Computed values

Formula & Space group & Case & Method & Bulk elastic modulus [GPa] \\
\hline
Fe$_2$MnSi$_3$ & Cmmm & at the lattice parameters of MnFe$_2$Ge$_3$ & PET-OMat-S (machine-learned potential) & 112 \\
Ca$_2$O$_6$RuSc & C2/m & - & MACE-MPA-0 (machine-learned potential) & 150 \\